{"formula": "cubic lanthanum scandate", "xc": "r²SCAN", "net magnetization [μ_B/atom]": 0.00}
{"formula": "Co₂MgK₃F₉", "sg": "P4/mmm, No. 123", "xc": "r2SCAN+U", "formation energy per atom [eV atom⁻¹]": -2.99}
{"formula": "InNiCl₃", "sg": "Pm3̄m, No. 221", "xc": "HSE06+D3", "net magnetization [μ_B/atom]": 0.00}
{"formula": "TlRbBr₃", "sg": "C2/m, No. 12", "xc": "HSE06", "calculated band gap [eV]": 2.41}
{"formula": "V2F7", "sg": "P21/c", "xc": "r2SCAN+U+rVV10", "net magnetization [μ_B/atom]": 0.00}
{"formula": "FePO4", "sg": "Pbca", "measured": "density = 2.663 g/cm³ (ζ, crystal structure)", "xc": "r2SCAN+U", "density [g/cm3]": 2.63, "energy above the convex hull of competing phases [meV per atom]": 30}
{"formula": "SnCaLi₂", "sg": "Fm3̄m, No. 225", "xc": "HSE06", "calculated minimum vertical gap between the valence and conduction bands [eV]": 0.26, "density [g/cm3]": 3.46, "energy above the convex hull of competing phases [meV per atom]": -55}
{"formula": "EuNa₃Cl₆", "sg": "R3̄, No. 148", "xc": "r²SCAN", "formation energy per atom [eV atom⁻¹]": -2.16}
{"formula": "BeTiP", "sg": "P6₃/mmc, No. 194", "xc": "r²SCAN", "formation energy per atom [eV atom⁻¹]": -0.72}
{"formula": "ScYLi₂O₄", "sg": "Pmc2₁, No. 26", "xc": "r²SCAN", "volume per atom [Å³ per atom]": 11.3}
{"formula": "BaCu2Zn3", "sg": "Cmcm", "xc": "r²SCAN", "net magnetization [μ_B/atom]": 0.00}
{"formula": "technetium mononitride", "sg": "R3m, No. 160", "xc": "r²SCAN", "bulk modulus B [GPa]": 272}